With DFT (LDA), we obtain for BiAlPAs (space group P4̄m2) a volume of 26.5 Å³ per atom.
With optPBE-vdW, we obtain for K4Pd2SO5 (space group Cm) a volume of 16.1 Å³ per atom.
Calculations on InBPSb (space group R3m) (uniaxial strain ∥ [0001]: -1.5%) with vdW-DF3-opt1 yield a volume of 21.6 Å³ per atom.
With DFT-r2SCAN, we obtain for Zn₄AsPN₆ (space group Cm) (-1% biaxial strain parallel to (010)) a volume of 10.8 Å³ per atom.
Calculations on Ti₂NiAl₃ (space group P3m1) with DFT-PBEsol yield a volume of 15.1 Å³ per atom.
With DFT-PBEsol, we obtain for CsLiPdO2 (space group C2/m) a volume of 18.1 Å³ per atom.
With SevenNet-0 (machine-learned potential), we obtain for TaCoRh (space group C2/m) a volume of 14.0 Å³ per atom.
With MACE-MPA-0 (machine-learned potential), we obtain for RuAl2 (space group I4/mmm) a volume of 13.8 Å³ per atom.
Calculations on PbTiF₆ (space group Fm3̄m) with DFT-PBEsol yield a volume of 20.1 Å³ per atom.
With DFT-PBEsol, we obtain for CaY₃Au₄Li₄ (space group Cm) a volume of 20.2 Å³ per atom.
With PET-OMat-S (machine-learned potential), we obtain for Mn2FeCo (space group Pmm2) (at 4 GPa) a volume of 10.2 Å³ per atom.
Calculations on Cu₃Si₂ (space group R3̄m) with DFT-HSE06 yield a volume of 12.6 Å³ per atom.